- a free-standing (111) film of 5 cation layers cut from brookite (Pbca) TiO2, indexed on a 9.2 × 5.4 × 5.1 Å cell, bare: one-shot HSE06 on r²SCAN+rVV10 orbitals and geometries (remark: not checked against measurements; these methods wrongly put other TiO2 phases below rutile) relative energy with respect to the bulk rutile phase (P42/mnm) 157.6 meV per cation, E_bulk(parent crystal) − E_bulk(rutile, P42/mnm) -42.7 meV per cation